DFT results

a rhombohedral B$_{6}$P(0001)/SiC(111)B (F$\bar{4}$3m) stack, coincidence cell 2 was studied in r²SCAN+rVV10, where its ideal work of separation (W$_{sep}$) equals 5.30 J/m^2, its minimum distance across the interface d$_{min}$ equals 1.62 Å and its interface dipole equals -0.316 eV. Within r²SCAN+rVV10, a hexagonal close-packed Os(0001)/tetragonal Mo$_{5}$Si$_{3}$(110) stack is found to have an ideal work of separation (W$_{sep}$) of 5.52 J/m^2, a minimum distance across the interface d$_{min}$ of 2.52 Å and a CPD of 0.837 eV. Within r²SCAN+rVV10, a palmierite-type Ba$_{3}$P$_{2}$O$_{8}$(0001)/tetragonal AlInP$_{2}$(100) [zincblende (110)] stack is found to have an ideal work of separation (W$_{sep}$) of 0.243 J/m^2, a minimum distance across the interface d$_{min}$ of 3.38 Å and an interface dipole of -0.720 eV. Within r²SCAN+rVV10, a hexagonal AlN(0001)A/cubic GaN(111)B stack, coincidence cell 3 is found to have an ideal work of separation (W$_{sep}$) of 5.96 J/m^2, a minimum distance across the interface d$_{min}$ of 1.90 Å and an interface dipole of 0.217 eV. Within r²SCAN+rVV10, a hexagonal WS$_{2}$(0001)/rhombohedral Bi$_{2}$Te$_{2}$S(0001) stack is found to have an ideal work of separation (W$_{sep}$) of 0.264 J/m^2, a minimum distance across the interface d$_{min}$ of 3.54 Å and an interface dipole of 0.0703 eV. Within r²SCAN+rVV10, Ru(0001)/rock salt-structured TiN(110) is found to have a separation work of 4.17 J/m^2, a work of adhesion (limited to the metal's work of cohesion) of 4.17 J/m^2, an equilibrium contact angle of 73.4 ° and an equilibrium interface separation d$_{eq}$ of 2.00 Å. Mo(110)/wolframite-structured InTaO$_{4}$(010) was studied in r²SCAN+rVV10 (remark: this method failed a lab check: a work of adhesion's change between two substrates), where its separation work equals 2.28 J/m^2, its work of adhesion (limited to the metal's work of cohesion) equals 2.28 J/m^2 and its equilibrium contact angle equals 109 °. Within r²SCAN+rVV10, a cubic BaF$_{2}$(111)/orthorhombic YCuS$_{2}$(101) stack, coincidence cell 3 is found to have an ideal work of separation (W$_{sep}$) of 0.644 J/m^2, a minimum distance across the interface d$_{min}$ of 2.02 Å and an interface dipole of -1.31 eV.